monoclinic ZrO2(-111), hydroxylated (4.5 bridging OH per nm²), reaction C5H7O2* + H* → Hacac at a full inhibitor layer of acetylacetone (enol) (bound by Hacac + OH* → C5H7O2* + H2O; 3.0 per nm²), supercell area of 1.33 nm²; transition-state theory on optB88-vdW//r2SCAN+rVV10 (remark: r2SCAN+rVV10 missed its lab check on layers' densities and losses; a higher saddle may lie on the way; from a constrained structure, not a true saddle; with estimated vibrations); Arrhenius activation energy of the forward reaction at 250 °C 2.70 eV; lg(k_forward/s⁻¹) at 250 °C -12.5
amorphous TiO2 with 4.1 OH per nm², reaction C5H13O3Si* + H* → C5H14O3Si at a full inhibitor layer of trimethoxy(propyl)silane (bound by Si(nPr)(OMe)3 + H* → SiC5H13O2* + CH4O; 2.0 per nm²), 1.46 nm² cell; transition-state theory on rev-vdW-DF2//r2SCAN+rVV10 (remark: r2SCAN+rVV10 missed its lab check on layers' densities and losses; one patch of a glass that a learned potential made; with estimated vibrations); Arrhenius activation energy of the forward reaction at 250 °C 0.66 eV; lg(k_forward/s⁻¹) at 250 °C 6.8; k_B T² d ln k_des/dT for the gaseous product at 250 °C 1.54 eV; log10[k_des(product) (s⁻¹)] at 250 °C 5.4
a-Si3N4 surface bearing 4.3 NH2 groups and 4.3 NH groups per nm², reaction CHO2* + H* → H2 + CO2* at a full inhibitor layer of HCOOH (bound by HCOOH + NH2* → CHO2* + NH3; 4.3 per nm²), supercell area of 1.16 nm²; transition-state theory on r2SCAN+rVV10 (remark: this method missed its lab check on layers' densities and losses; its edge-sharing tetrahedra may be unusually reactive; one patch of a glass that a learned potential made; the slab has a lower form); Arrhenius activation energy of the forward reaction at 250 °C 3.51 eV; common logarithm of the preexponential factor (in s⁻¹) of the forward rate constant at 250 °C 13.6; lg(k_forward/s⁻¹) at 250 °C -20.2; base-10 logarithm of the reverse rate coefficient in s⁻¹ at 250 °C 6.0
pristine Mo(110), reaction C5H13O2Si* → C3H7* + C2H6O2Si* at a full inhibitor layer of trimethoxy(propyl)silane (bound by Si(nPr)(OMe)3 → SiC5H13O2* + CH2O* + ½ H2; 2.0 per nm²), supercell area of 1.54 nm²; transition-state theory on r2SCAN+rVV10 (remark: this method missed its lab check on layers' densities and losses; a higher saddle may lie on the way); Arrhenius activation energy of the forward reaction at 250 °C 0.83 eV; common logarithm of the preexponential factor (in s⁻¹) of the forward rate constant at 250 °C 13.2; lg(k_forward/s⁻¹) at 250 °C 5.1; log10 of the forward turnover frequency in s⁻¹ at 250 °C, neglecting the reverse reaction 5.1
amorphous SiO2 with 4.1 OH per nm², reaction C5H15N2Si* + H* → CH4 + C4H12N2Si* at a full inhibitor layer of tris(dimethylamino)(methyl)silane (bound by SiMe(NMe2)3 + H* → SiC5H15N2* + C2H7N; 1.4 per nm²), 1.45 nm² cell; transition-state theory on rev-vdW-DF2//r2SCAN+rVV10 (remark: r2SCAN+rVV10 missed its lab check on layers' densities and losses; one patch of a glass that a learned potential made; the saddle may be that of another motion; the slab has a lower form); Arrhenius activation energy of the forward reaction at 250 °C 2.61 eV; lg(k_forward/s⁻¹) at 250 °C -11.1; base-10 logarithm of the reverse rate coefficient in s⁻¹ at 250 °C -16.8
OH-terminated amorphous Al2O3 (7.2 OH nm⁻²), reaction C6H5O* + H* → phenol at a full inhibitor layer of phenol (bound by phenol + OH* → C6H5O* + H2O; 3.6 per nm²), supercell area of 1.11 nm²; transition-state theory on r2SCAN+rVV10 (remark: this method missed its lab check on layers' densities and losses; one patch of a glass that a learned potential made; the slab has a lower form); Arrhenius activation energy of the forward reaction at 250 °C 0.44 eV; common logarithm of the preexponential factor (in s⁻¹) of the forward rate constant at 250 °C 12.5; lg(k_forward/s⁻¹) at 250 °C 8.2; base-10 logarithm of the reverse rate coefficient in s⁻¹ at 250 °C 11.2; k_B T² d ln k_des/dT for the gaseous product at 250 °C 0.77 eV; log10 of the pre-exponential factor for product desorption in s⁻¹ at 250 °C 17.6
OH-terminated amorphous HfO2 (6.7 OH nm⁻²), reaction C6H11O* + H* → C6H12O at a full inhibitor layer of 3-hexyne (bound by hexyne + H* → C6H11*; 2.5 per nm²), supercell area of 1.19 nm²; transition-state theory on HSE06-D3(BJ)//r2SCAN+rVV10 (remark: r2SCAN+rVV10 missed its lab check on layers' densities and losses; one patch of a glass that a learned potential made); Arrhenius activation energy of the forward reaction at 250 °C 0.61 eV; lg(k_forward/s⁻¹) at 250 °C 7.7; base-10 logarithm of the reverse rate coefficient in s⁻¹ at 250 °C 11.9; k_B T² d ln k_des/dT for the gaseous product at 250 °C 1.24 eV; log10[k_des(product) (s⁻¹)] at 250 °C 6.1
pristine Cu(111), reaction C2H5O* → C2H4O + H* at a full inhibitor layer of ethanol (bound by EtOH → C2H5O* + ½ H2; 4.7 per nm²), supercell area of 1.48 nm²; transition-state theory on optB88-vdW//r2SCAN+rVV10 (remark: r2SCAN+rVV10 missed its lab check on layers' densities and losses); Arrhenius activation energy of the forward reaction at 250 °C 0.89 eV; lg(k_forward/s⁻¹) at 250 °C 5.3; base-10 logarithm of the reverse rate coefficient in s⁻¹ at 250 °C 8.6; k_B T² d ln k_des/dT for the gaseous product at 250 °C 0.29 eV; log10[k_des(product) (s⁻¹)] at 250 °C 12.9
amorphous MoO3 with 4.1 OH/nm² (model of the native oxide on Mo), reaction C6H11O* + H* → C6H12O at a full inhibitor layer of 3-hexyne (bound by hexyne + H* → C6H11*; 2.7 per nm²), supercell area of 1.46 nm²; transition-state theory on rev-vdW-DF2//r2SCAN+rVV10 (remark: r2SCAN+rVV10 missed its lab check on layers' densities and losses; one patch of a glass that a learned potential made; the reference surface relaxed to a lower form); Arrhenius activation energy of the forward reaction at 250 °C 1.10 eV; lg(k_forward/s⁻¹) at 250 °C 2.3; base-10 logarithm of the reverse rate coefficient in s⁻¹ at 250 °C 10.0; k_B T² d ln k_des/dT for the gaseous product at 250 °C 1.56 eV; log10[k_des(product) (s⁻¹)] at 250 °C 3.8
amorphous Ta2O5 with 4.7 OH per nm², reaction C5H7O2* + H* → Hacac at a full inhibitor layer of acetylacetone (enol) (bound by Hacac + OH* → C5H7O2* + H2O; 3.1 per nm²), 1.27 nm² cell; transition-state theory on r2SCAN+rVV10 (remark: this method missed its lab check on layers' densities and losses; a higher saddle may lie on the way; one patch of a glass that a learned potential made; other bonds change too; the slab has a lower form); Arrhenius activation energy of the forward reaction at 250 °C 1.11 eV; common logarithm of the preexponential factor (in s⁻¹) of the forward rate constant at 250 °C 13.4; lg(k_forward/s⁻¹) at 250 °C 2.7
pristine Ru(0001), reaction CH3S* → CH3* + S* at a full inhibitor layer of methanethiol (bound by MeSH → CH3S* + ½ H2; 6.3 per nm²), supercell area of 1.57 nm²; transition-state theory on rev-vdW-DF2//r2SCAN+rVV10 (remark: r2SCAN+rVV10 missed its lab check on layers' densities and losses); Arrhenius activation energy of the forward reaction at 250 °C 0.58 eV; lg(k_forward/s⁻¹) at 250 °C 7.1; log10 of the forward turnover frequency in s⁻¹ at 250 °C, neglecting the reverse reaction 7.1
pristine W(110), reaction C2H3O2* → C2H3O* + O* at a full inhibitor layer of acetic acid (bound by AcOH → C2H3O2* + ½ H2; 7.4 per nm²), supercell area of 1.48 nm²; transition-state theory on rev-vdW-DF2//r2SCAN+rVV10 (remark: r2SCAN+rVV10 missed its lab check on layers' densities and losses); Arrhenius activation energy of the forward reaction at 250 °C 2.08 eV; lg(k_forward/s⁻¹) at 250 °C -6.8; log10 of the forward turnover frequency in s⁻¹ at 250 °C, neglecting the reverse reaction -6.8